Simulation summary

Compound	Space group	System	Functional	Remark	Result
monoclinic In4AlAsSb4	Cm, #8	Cd(In) defect (site 1 of 4), 1 in 12	DFT (r2SCAN)	-	calculated energy separation between the highest filled and lowest empty states 0.000 eV
4H-Ge	P63/mmc	P substituting for Ge (site 2 of 2), 1 in 32	r2SCAN+D3(BJ)-ATM	-	calculated energy separation between the highest filled and lowest empty states 0.000 eV
WMoS3Se	P3m1	neutral S-on-Mo antisite, 24-atom cell	hybrid DFT (HSE06)	doubtful: the step to a band edge, which was taken from another method's bands, may not hold here	calculated energy separation between the highest filled and lowest empty states 0.000 eV
rhombohedral ordered GaTe0.5Se0.5	R3m, #160	Bi(Te) defect, under -1.2% of biaxial strain in the (0001) plane (on the ordered crystal's own axes), 14.3% Bi	PBEsol+D3(BJ)	-	calculated energy separation between the highest filled and lowest empty states 0.000 eV
monoclinic W3MoSe4Te4	Pm, #6	neutral V(Te) defect (site 2 of 4), 24-atom cell	optB88-vdW	-	calculated energy separation between the highest filled and lowest empty states 0.000 eV
monoclinic InGa2As3	Cm, #8	Sn(Ga) defect (site 1 of 2), under +0.8% of biaxial strain in the (10-10) plane ({211} on the underlying cubic axes), 12.5% Sn	PBE+D3	-	calculated energy separation between the highest filled and lowest empty states 0.000 eV
rhombohedral Y2Sc2AlN5	R-3m, #166	-	DFT-PBEsol	-	calculated energy separation between the highest filled and lowest empty states 0.078 eV
HfSnSSe3	P3m1	neutral S vacancy, 24-atom cell	hybrid DFT (HSE06)	doubtful: the moment doesn't fit the electron count, so bands are partly filled on this k-mesh	calculated energy separation between the highest filled and lowest empty states 0.000 eV; total magnetic moment per cell 1.5 μB; max. atomic spin moment ms 0.185 μB
monoclinic BiSb3Se3Te3	Cm, #8	As(Se) defect (next to 6 Sb), 1 in 9	SCAN	-	calculated energy separation between the highest filled and lowest empty states 0.000 eV
trigonal InGa2AsSb2	P3m1, #156	-	DFT (LDA)	-	calculated energy separation between the highest filled and lowest empty states 0.000 eV
trigonal In5AlN6	P3m1, #156	C(N) defect (site 1 of 6), 1 in 18	RPBE	-	calculated energy separation between the highest filled and lowest empty states 0.000 eV
trigonal Sn3N4	P31c, #159	S(N) defect (site 4 of 4), 1 in 16	PBEsol+D3	-	calculated energy separation between the highest filled and lowest empty states 0.000 eV
orthorhombic ordered Ge0.5Si0.5O2	C222_1, #20	Fe(Si) defect, 1 in 4	DFT-PBE	-	calculated energy separation between the highest filled and lowest empty states 0.959 eV
monoclinic MgCoO2	Pc, #7	neutral Mg(i) defect, 32-atom cell	DFT-PBEsol	-	calculated energy separation between the highest filled and lowest empty states 0.000 eV
L-SbOF	-	neutral V(Sb) defect, 24-atom cell	HSE06@PBE	-	calculated energy separation between the highest filled and lowest empty states 1.463 eV; total magnetic moment per cell 1 μB; max. atomic spin moment ms 0.244 μB
rhombohedral HgSnCO	R3m, #160	-	PBE+D3(BJ)	-	calculated energy separation between the highest filled and lowest empty states 0.000 eV